amorphous AlF$_3$, ligand transfer F* + AlCl(CH3)2 → Cl* + AlF(CH3)2, which hands Cl to a top Al atom (originally bonded to 5 F), 1.39 nm² surface cell
functional: r2SCAN+rVV10
remark: one site of one small amorphous model
Cl-Al separation at the saddle point (bond formed in the reaction): 2.20 angstrom
Al-F separation at the saddle point (bond formed in the reaction): 1.79 angstrom
aluminum-chlorine distance in the transition-state geometry, for the bond that breaks: 2.79 angstrom
fluorine-aluminum distance in the transition-state geometry, for the bond that breaks: 1.88 angstrom
lower-bound estimate of the imaginary harmonic frequency at the transition state: 117 cm-1